Calculated properties

Hf2 Ni1 Sb1 Ti4 (Pm), ε_biax = +1.6% in the (100) plane, all other strains zero by r2SCAN -> mean nearest-neighbour distance 2.613 Å, shortest center-to-vertex distance in the Ti coordination polyhedron 2.495 Å, longest Ti bond length in the first coordination shell 3.276 Å
Ga2B4N5P (P3m1), on the lattice of Al2B4N5P by rev-vdW-DF2 -> mean nearest-neighbour distance 1.752 Å, mean first-shell distance at the Ga site 2.470 Å
As1 P1 Zn1 (C2), at the lattice parameters of HgAsP by PBEsol -> mean nearest-neighbour distance 2.486 Å, average Zn-site bond length (7 nearest neighbors) 2.995 Å
Cu1 O3 Y1 (R-3c), ε_biax = +1.6% in the (0001) plane, all other strains zero by r2SCAN -> mean nearest-neighbour distance 2.023 Å, shortest center-to-vertex distance in the O coordination polyhedron 1.963 Å, longest O bond length in the first coordination shell 1.963 Å
As2 Fe1 V1 (Pmc21), 90° spin spiral by PBEsol -> mean nearest-neighbour distance 2.370 Å
Al1 Mn1 Nb1 Ni1 (F-43m), at the lattice parameters of NbMnIrAl by r2SCAN -> mean nearest-neighbour distance 2.636 Å, average Ni-site bond length (8 nearest neighbors) 2.636 Å
MgCo2BiO6 (R3), -3% biaxial strain in the (0001) plane, other dimensions held by r2SCAN -> mean nearest-neighbour distance 1.906 Å, shortest center-to-vertex distance in the Mg coordination polyhedron 2.020 Å, longest Mg bond length in the first coordination shell 2.095 Å
Co3 Cu7 (Cm), at the lattice parameters of Rh3Cu7 by PBEsol -> mean nearest-neighbour distance 2.513 Å, average Co-site bond length (12 nearest neighbors) 2.552 Å